La2C2I [C2/m] by r2SCAN meta-GGA -> resistivity at 300 K 62.5 μΩ cm
AgHoTe2 [P-42_1m, No. 113] by perturbation theory (PBEsol) -> electronic permittivity, as AMSET was given it 12.3
D022 HfAl3 [I4/mmm] by phonons alone in PBEsol, at 300 K -> mean free path of electrons at 300 K 16.3 nm
Zr2Pt2InSb [P-4m2] by r2SCAN, averaged at 300 K -> mean hole mass 0.38 mₑ
YHSe [P-6m2, No. 187] by HSE06 with spin-orbit coupling where it matters -> mean electron effective mass 0.26 electron masses
Ti3NbCN3 [R3m] by r2SCAN meta-GGA -> density 6.06 g/cm³, energy above competing phases 48 meV/atom, cohesive energy 6.88 eV/atom, states at Fermi level 0.37 per eV per atom
CsH3 [P4/mmm, No. 123] by HSE06 hybrid DFT -> calculated band gap 1.77 eV
Na3AsS3 [P213] by r2SCAN+rVV10 -> net magnetic moment 0.00 μB per atom
PdPtZn2 [P4/mmm, No. 123] by r2SCAN meta-GGA -> resistivity at 300 K of a square wire 8 nm wide in r2SCAN 12.7 μΩ cm
monoclinic HfMo2O8 [C2/c, No. 15] by r2SCAN, of the electrons alone, at long wavelengths -> refractive index 2.115, birefringence 0.065
SrAu3Be [P4mm, No. 99] by anisotropic Eliashberg theory in PBEsol -> superconducting temperature by anisotropic Eliashberg theory 1.1 K
CuGa2Si2As5 [C2] by a calculation of effective masses (r2SCAN on HSE06's structure, without spin-orbit coupling) -> distance from the holes' edge to the other spin's 0.00 eV, mean mass of the heavier carrier in r2SCAN 0.43 mₑ
Cu4H [Pm-3m, No. 221] by r2SCAN meta-GGA -> volume 9.7 Å³ per atom
NaInS2 [I-42d, No. 122] by r2SCAN meta-GGA -> formation energy -1.07 eV per atom
TmNi4In [F-43m, No. 216] by r2SCAN, quasi-harmonic to first order -> mean linear thermal expansion at 300 K by r2SCAN 11.9 10⁻⁶/K, mean linear thermal expansion from 300 to 1000 K by r2SCAN 12.6 10⁻⁶/K, mean Grüneisen parameter at 300 K by r2SCAN 1.88, thermal pressure coefficient at 300 K by r2SCAN 5.38 MPa/K
BaAl2Si2O8 [P21/c] by r2SCAN meta-GGA -> formation energy -3.28 eV per atom [expt.: BaAl2Si2O8 (phase not stated): formation enthalpy -4222.1 kJ/mol (298 K)]
LuTiO3I [C2/m, No. 12] by optB86b-vdW -> net magnetic moment 0.00 μB per atom
K2CdI2F2 [I4/mmm, No. 139] by vdW-DF3-opt2 -> density 4.35 g/cm³, energy above competing phases 0 meV/atom
Ti2Ta [P6/mmm, No. 191] by DFT (PBEsol) -> volume 16.9 Å³ per atom
cristobalite-type BAsO4 [I-4, No. 82] by time-dependent r2SCAN -> main peak of electron energy loss by TDDFT 25.6 eV
Cr3Si-type Nb3Os by phonons alone in r2SCAN, at 300 K -> mean free path of electrons at 300 K in r2SCAN 5.0 nm
ordered ZrSe1.5S0.5 [Pm, No. 6] by HSE06+D3 -> calculated least direct gap 0.99 eV, density 5.37 g/cm³, energy above competing phases 2 meV/atom
TaO(AsO4) [Cc] by r2SCAN meta-GGA -> calculated least direct gap 4.30 eV
NaTlIn2Se4 [I422] by r2SCAN, of the electrons alone, at long wavelengths -> birefringence 0.209, refractive index 2.724